Computed values

Si: silicon with 1 Cu and 1 Li added, in charge state +1, structure 77b141
functional: r2SCAN
energy from the start: -3.01 eV

HfO2: polar orthorhombic HfO2 with 1 N, 1 Zr and 1 H added, and 1 Hf and 1 O removed, structure c59b61
functional: PBEsol
energy from the start: 0.35 eV